Simulation summary

crystal	space group	system	method	remark	result
ordered In0.5Ga0.5Se	-	2D form, +0.8% uniaxial strain along a shortest lattice vector	GGA-PBE	-	average nearest-neighbor distance 2.591 angstrom; height difference Δz between the highest and lowest atoms 5.114 angstrom; shortest bond length from Se to its first coordination sphere 2.539 angstrom; distance from Se to its farthest first-shell neighbor 2.646 angstrom; in-plane transverse strain -0.207 %
Zr2TaTiSe8	-	sheet	GGA-PBEsol	-	average nearest-neighbor distance 2.587 angstrom; height difference Δz between the highest and lowest atoms 3.268 angstrom; a-axis length 7.157 angstrom; cell parameter along the b axis 12.43 angstrom; mean bond length between the Ta site and its 6 nearest neighbours 2.590 angstrom
Ta3VO8	P2/m	+2% biaxial strain in the (001) plane, other dimensions held	GGA-PBE	-	average nearest-neighbor distance 2.004 angstrom; shortest bond length from Ta to its first coordination sphere 1.908 angstrom; distance from Ta to its farthest first-shell neighbor 2.192 angstrom
β-PbF2	-	+1.5% shear strain between [110] and [001]	GGA-PBE	-	average nearest-neighbor distance 2.587 angstrom; shortest bond length from F to its first coordination sphere 2.587 angstrom; distance from F to its farthest first-shell neighbor 2.610 angstrom
ordered Ti3In0.5Al0.5C	#123	+4.5% shear strain between [001] and [100]	GGA-PBEsol	-	average nearest-neighbor distance 2.243 angstrom; shortest bond length from C to its first coordination sphere 2.077 angstrom; distance from C to its farthest first-shell neighbor 2.090 angstrom
ordered Hf0.25Ti0.75N	#221	on the lattice of Ti3CrN4	GGA-PBEsol	-	average nearest-neighbor distance 2.088 angstrom; mean bond length between the Hf site and its 6 nearest neighbours 2.088 angstrom
Ca2FeI6	#225	on the lattice of Sr2FeI6	LDA	-	average nearest-neighbor distance 2.787 angstrom; mean bond length between the Ca site and its 12 nearest neighbours 3.690 angstrom
Cs2TiF6	#164	on the lattice of Cs2ZrF6	LDA	-	average nearest-neighbor distance 2.138 angstrom; mean bond length between the Ti site and its 6 nearest neighbours 1.871 angstrom
PtNiCu3	#156	on the lattice of PtNiAl3	GGA-PBEsol	-	average nearest-neighbor distance 2.460 angstrom; mean radius of the first coordination shell around the copper site 2.681 angstrom
SnGe2Se3	#164	+3% biaxial strain in the (0001) plane, other dimensions held	GGA-PBEsol	-	average nearest-neighbor distance 2.881 angstrom; shortest bond length from Sn to its first coordination sphere 2.996 angstrom; distance from Sn to its farthest first-shell neighbor 2.996 angstrom
BP	#216	on the lattice of BAs	GGA-PBEsol	-	average nearest-neighbor distance 2.069 angstrom; mean bond length between the P site and its 4 nearest neighbours 2.069 angstrom
KNaVNbO6	#47	on the lattice of KNaTaNbO6	GGA-PBE	-	average nearest-neighbor distance 2.141 angstrom; mean bond length between the V site and its 6 nearest neighbours 1.968 angstrom
LaYSc2O6	#164	+3% biaxial strain in the (10-10) plane, other dimensions held	GGA-PBE	-	average nearest-neighbor distance 2.166 angstrom; shortest bond length from La to its first coordination sphere 2.433 angstrom; distance from La to its farthest first-shell neighbor 2.456 angstrom
VReSe4	P-6m2	on the lattice of MoReSe4	rev-vdW-DF2	-	average nearest-neighbor distance 2.509 angstrom; mean bond length between the V site and its 6 nearest neighbours 2.488 angstrom
CaZn2P2	#164	+2% biaxial strain in the (0001) plane, other dimensions held	GGA-PBEsol	-	average nearest-neighbor distance 2.546 angstrom; shortest bond length from Ca to its first coordination sphere 2.939 angstrom; distance from Ca to its farthest first-shell neighbor 2.939 angstrom
YLuO3	#156	-3% biaxial strain in the (0001) plane, other dimensions held	r²SCAN	-	average nearest-neighbor distance 2.194 angstrom; shortest bond length from O to its first coordination sphere 2.116 angstrom; distance from O to its farthest first-shell neighbor 2.496 angstrom
Al2NP	#160	on the lattice of Ga2NP	GGA-PBE	-	average nearest-neighbor distance 2.070 angstrom; mean radius of the first coordination shell around the aluminum site 2.140 angstrom
ZrTiPtSe6	R3	on the lattice of ZrSnPtSe6	rev-vdW-DF2	-	average nearest-neighbor distance 2.596 angstrom; mean bond length between the Ti site and its 6 nearest neighbours 2.600 angstrom
FeB-type HfSi	#62	+3% shear strain between [001] and [010]	GGA-PBEsol	-	average nearest-neighbor distance 2.548 angstrom; shortest bond length from Si to its first coordination sphere 2.421 angstrom; distance from Si to its farthest first-shell neighbor 2.872 angstrom
Ga2AlSb3	#12	+2% biaxial strain in the (001) plane, other dimensions held	r²SCAN	-	average nearest-neighbor distance 2.907 angstrom; shortest bond length from Sb to its first coordination sphere 2.907 angstrom; distance from Sb to its farthest first-shell neighbor 3.238 angstrom
NaCdSb	Pnma	+2.4% biaxial strain in the (100) plane, other dimensions held	r²SCAN	-	average nearest-neighbor distance 3.054 angstrom; shortest bond length from Cd to its first coordination sphere 2.950 angstrom; distance from Cd to its farthest first-shell neighbor 2.984 angstrom
Sc2GaAlN4	P3m1	on the lattice of In2GaAlN4	GGA-PBEsol	-	average nearest-neighbor distance 2.007 angstrom; mean bond length between the Sc site and its 4 nearest neighbours 2.090 angstrom
MoCrC2	#164	on the lattice of MoVC2	GGA-PBEsol	-	average nearest-neighbor distance 2.118 angstrom; mean bond length between the Cr site and its 6 nearest neighbours 2.089 angstrom
SnSi5	#156	on the lattice of GeSi5	GGA-PBEsol	-	average nearest-neighbor distance 2.323 angstrom; mean bond length between the Sn site and its 4 nearest neighbours 2.468 angstrom
ordered Sn0.2Si0.8C	#160	+2.25% shear strain between [1-100] and [0001]	GGA-PBE	-	average nearest-neighbor distance 1.911 angstrom; shortest bond length from Sn to its first coordination sphere 2.059 angstrom; distance from Sn to its farthest first-shell neighbor 2.215 angstrom
TaNbMoSi6	#3	+2% uniaxial strain along [001], other dimensions held	GGA-PBEsol	-	average nearest-neighbor distance 2.556 angstrom; shortest bond length from Si to its first coordination sphere 2.538 angstrom; distance from Si to its farthest first-shell neighbor 3.318 angstrom
ordered Ga1.5Al0.5O3	#8	+3% shear strain between [100] and [010]	GGA-PBE	-	average nearest-neighbor distance 1.877 angstrom; shortest bond length from Al to its first coordination sphere 1.888 angstrom; distance from Al to its farthest first-shell neighbor 2.057 angstrom
Ga5Bi	R-3m	-	GGA-PBE	-	average nearest-neighbor distance 2.787 angstrom; a-axis length 4.199 angstrom; unit cell dimension c 27.28 angstrom; mean radius of the first coordination shell around the gallium site 2.930 angstrom
LiZn	#221	-	GGA-PBEsol	doubtful	average nearest-neighbor distance 2.636 angstrom; mean bond length between the Zn site and its 8 nearest neighbours 2.636 angstrom
WMoN2	P3m1	+1% uniaxial strain along [11-20], other dimensions held	GGA-PBE	-	average nearest-neighbor distance 1.999 angstrom; shortest bond length from Mo to its first coordination sphere 2.009 angstrom; distance from Mo to its farthest first-shell neighbor 2.065 angstrom
Al4P3As	Cm	+3.6% biaxial strain in the (001) plane, other dimensions held	GGA-PBE	-	average nearest-neighbor distance 2.440 angstrom; shortest bond length from P to its first coordination sphere 2.412 angstrom; distance from P to its farthest first-shell neighbor 2.467 angstrom
Nb2PtCu	P4/mmm	on the lattice of Zr2PtCu	GGA-PBE	-	average nearest-neighbor distance 2.848 angstrom; mean bond length between the Nb site and its 14 nearest neighbours 3.061 angstrom